* N,N'-diisopropylacetamidine adsorbed on α-cristobalite SiO2(101) with 4.9 single silanols per nm², non-dissociative adsorption, θ = 0.61 nm⁻²: ωB97M-V//r2SCAN+rVV10 (remark: the same calculation in r2SCAN+rVV10 missed its lab check) adsorbate binding energy Eb (more negative = stronger binding) -1.19 eV
* O-transfer channel of the gas-phase MoOCl4 + CO reaction leading to MoCl4 + CO2: CCSD(T)//ωB97X-D3(BJ) (remark: the same calculation in ωB97M-V missed its lab check on activation energies; a far lower saddle may exist; its basis overbinds saddles with such heavy atoms, so the barrier is probably too low) H(TS) − H(separated reactants) at 298 K on the triplet (S = 1) surface 253.9 kJ mol⁻¹
* Mo monomer on a monolayer of Nb strained pseudomorphically to Ta(110): r2SCAN+rVV10 (remark: this method missed its lab check on metal adatoms; the added element's arrangement is assumed) energy change on adsorbing an isolated atom on the surface (negative if bound) -4.307 eV
* a-Ga2O3, O atom (bonded to 3 Ga; 3.61 Å from the defect) at interstitial H (charge -1; as a hydroxyl; nearest metals Ga at 2.4 Å, Ga at 2.5 Å, Ga at 2.5 Å, Ga at 2.6 Å and Ga at 2.9 Å): DFT (r2SCAN) (remark: such values missed their lab check; a learned potential made the glass; metals trap two of the electrons, and in HSE06 such forms are almost never as stable as charge +1) ¹⁷O quadrupole coupling C_Q (eQV_zz/h) 5.15 MHz, quadrupolar asymmetry 0.30
* interstitial oxygen in amorphous indium zinc oxide (In:Zn = 1:5), charge 0, as a peroxide ion, with O bonded to In at 2.19 Å, Zn at 2.32 Å, and O bonded to Zn at 1.99 Å, Zn at 2.02 Å, In at 2.34 Å: DFT (r2SCAN) (remark: a learned potential made the glass; the holes would rather be in the valence band) internuclear separation of the bonded O–O pair 1.507 Å, highest local vibrational mode frequency of the defect (harmonic, frozen host) 800 cm⁻¹, average net Bader charge on that O -0.71 e
* B diffusion along the bcc W Σ5[001](310) STGB: DFT (r2SCAN) (remark: this method missed its lab check) interstitial B migration energy along [001] 2.91 eV, interstitial B migration energy along [1-30] 2.91 eV
* orthorhombic NiSi (nickel monosilicide) in Pnma, indium diffusion by exchange with a vacancy, substitutional on the Si site, paired with a Si vacancy, b < a < c setting, chemical potentials limited by the elemental phases or spontaneous vacancy formation, competing compounds neglected: RPBE on r2SCAN geometries (remark: the same calculation in r2SCAN missed its lab check; an upper bound; diffusion in real samples may be far faster) Ea for diffusion, equilibrium cv, Ni-rich 1.75 eV, Ea for diffusion, equilibrium cv, Si-rich 2.68 eV
* the gas-phase dissociation IrMeF3 → IrF3 + CH3: ωB97M-V//ωB97X-D3(BJ) (remark: not checked against measurements; a ground state's spin is unsure) bond dissociation energy at 0 K 2.09 eV
* InGaZnO4 (amorphous, low density, 4.75 g/cm³), Ga atom (bonded to 4 O; 3.16 Å from the defect) at an O vacancy holding one H (charge -1; as H on metal; the missing O was bonded to 3 In; nearest metals In at 1.6 Å, In at 1.9 Å, In at 2.1 Å, Zn at 3.0 Å and Zn at 3.3 Å): LAK on r2SCAN geometries (remark: such values missed their lab check; a learned potential made the glass; it may ionize in a larger cell; metals trap two of the electrons, and in HSE06 such forms are almost never as stable as charge +1) nuclear quadrupole coupling constant C_Q of ⁷¹Ga -17.6 MHz
* germanium-I, nitrogen–hydrogen defect pair (N_Ge–H_i), at the measured lattice, charge 0, atom: Ge with 3 Ge at 2.42 to 2.43 Å and 1 N at 3.10 Å, 2.0 Å from the defect: HSE06 ΔSCF on r2SCAN geometries (remark: such values missed their lab check; one k-point can split like atoms by about 0.3 eV) Ge 2p core-level shift relative to the perfect crystal -0.92 eV
* elementary step N2H4* + Cl* → NH2NH* + HCl* on Cu(111): harmonic transition-state theory on r2SCAN+rVV10//rev-vdW-DF2 (remark: the same calculation in rev-vdW-DF2 missed its lab check on barriers; a lower minimum lies just before the saddle) lg(kf/s⁻¹) at 200 °C, site-normalised, unit coverages -0.1, lg(kf/s⁻¹) at 300 °C, site-normalised, unit coverages 2.0, lg(kf/s⁻¹) at 400 °C, site-normalised, unit coverages 3.4
* MgF2 in its bulk form in P42/mnm, etch reaction MgF2(s) + HBr(g) → MgFBr(g) + HF(g): RPBE//r2SCAN+rVV10 (remark: only r2SCAN+rVV10 has a lab check's verdict) energy of the overall reaction per atom removed 2.77 eV
* I atom elimination from GeOI2 upon gas-phase electron capture to leave the GeOI⁻ anion: CCSD(T)//ωB97X-D3(BJ) (remark: not checked against measurements) thermochemical reaction threshold ΔE(0 K) -1.53 eV
* orthorhombic Ni2Si (dinickel silicide) in Pnma, (101) face, outer planes as cut: Si/Ni/Ni/Ni at depths of 0.0/0.2/0.3/0.7 Å, axes: 5.0 × 3.7 × 7.0 Å: r2SCAN+rVV10//rev-vdW-DF2 (remark: not checked against measurements) surface energy per unit area (at mid-range chemical potentials) 2.37 J/m^2
* vacancy-compensated Hf-doped rocksalt Al0.75Sc0.25N (Hf on 6.25% and vacancies on 2.08% of all cation sites), zero stress, one Al32Sc12Hf3N48 special quasirandom structure (SQS): r2SCAN+rVV10 average Bader charge of Al 2.53 e, average Bader charge of Sc 1.89 e, average Bader charge of Hf 2.38 e, average Bader charge of N -2.31 e
* gaseous SbOCl3, name: trichlorooxoantimony: ωB97M-V without VV10//ωB97X-D3(BJ) molecular dipole moment 2.63 D
* reaction of GeH3-OH with H3PO4 in water that breaks the Ge-O bond, plus 3 explicit H2O, etchant conc. 1 M, proceeding associatively: LC-ωPBE-D3(BJ)/SMD//B3LYP-D4 (remark: this method missed its lab check) Gibbs free energy barrier at 25 °C (largest rise from the reactants or any preceding minimum) 53.5 kJ mol⁻¹, log10 of the pseudo-first-order Eyring rate constant per bond in s⁻¹ at 25 °C and 1 mol/L etchant 3.4
* amorphous phase of In-Ga-Zn-O with 1:1:4 cation stoichiometry, In atom (bonded to 5 O; 3.86 Å from the defect) at interstitial H (charge +1; as a hydroxyl; nearest metals Zn at 2.3 Å, Ga at 2.4 Å, Ga at 2.7 Å, Zn at 2.8 Å and Zn at 3.2 Å): DFT (r2SCAN) (remark: such values missed their lab check, which had only other elements; a learned potential made the glass; includes a lasting rearrangement of the glass) ¹¹⁵In NMR quadrupolar coupling parameter C_Q 170 MHz, quadrupolar asymmetry 0.22
* gaseous GaBr⁻, doublet, anion of: gallium monobromide: ωB97X-D3(BJ) Ga-Br internuclear distance 2.541 Å
* monoclinic ZrO2(010) sandwiched between TiN(001) electrodes with an excess of 5.5 O atoms/nm², O atom (bonded to 1 H at 1.02 Å, 1 Ti at 2.02 Å and 1 Zr at 2.06 Å; bonded to the added H; 2.0 Å into the monoclinic ZrO2(010) from the electrode's outer plane) at H on O's site (2.0 Å into the monoclinic ZrO2(010) from the electrode's outer plane) in a stack: r2SCAN ΔSCF (remark: atoms' shifts narrowly missed their lab check; one small model of the interface; includes a wider rearrangement of the stack; atoms move off their sites; the shift's zero is unsure by a few tenths of an eV) ΔBE(O 1s) vs. the defect-free m-ZrO2(010) mean at 3–5.5 Å from the metal 0.44 eV
* splitting of an adsorbed SiC species into atomic C and atomic Si, both adsorbed on Ru(0001): harmonic transition-state theory on r2SCAN+rVV10//rev-vdW-DF2 (remark: the same calculation in rev-vdW-DF2 missed its lab check on barriers) lg(k_fwd/s⁻¹) at 200 °C 8.7, lg(k_fwd/s⁻¹) at 300 °C 9.4, lg(k_fwd/s⁻¹) at 400 °C 9.8, base-10 logarithm of the per-site reverse rate constant in s⁻¹ at 300 °C and unit coverages 5.8
* pristine RuAl (110) facet, C atom (in CO; bonded to O, and to Ru of the surface) of reacted Co(CO)3(NO) (split into C2CoNO3 (on Al and Ru) and CO (on Ru)), adsorbed at a surface density of 1.00 × 10¹⁴ per cm²: PBEsol ΔSCF on r2SCAN+rVV10 geometries (remark: its lab check passed, but had no case like this; other products may be lower) C 1s core-level binding energy (CLBE, Fermi-level reference, aligned to one measured peak) 285.70 eV
* bare Mo(110), Cl atom (bonded to 3 Mo of the surface; one of 3 alike) of reacted GaCl3 (split into Ga (on Mo) and 3 × Cl (on Mo)), coverage 0.89 per nm²: RPBE ΔSCF on r2SCAN+rVV10 geometries (remark: its lab check passed, but had no case like this; other products may be lower) Cl 2p3/2 core-level binding energy (CLBE, Fermi-level reference, aligned to one measured peak) 199.38 eV
* monoclinic P21/c HfO2 co-doped with La (9.38%) and P (9.38%) on the cation sublattice, zero stress, one Hf26La3P3O64 special quasirandom structure (SQS): r2SCAN+rVV10 average dynamical charge of La, Born (transverse) 4.28 e, average dynamical charge of Hf, Born (transverse) 5.11 e, average dynamical charge of P, Born (transverse) 4.05 e, average dynamical charge of O, Born (transverse) -2.47 e